{"compound": "Ag self-diffusion in bulk fcc Ag", "method": "r²SCAN", "remark": "this method missed its lab check", "migration barrier of the Ag vacancy [eV]": 0.61, "migration barrier of the Ag self-interstitial [eV]": 0.07}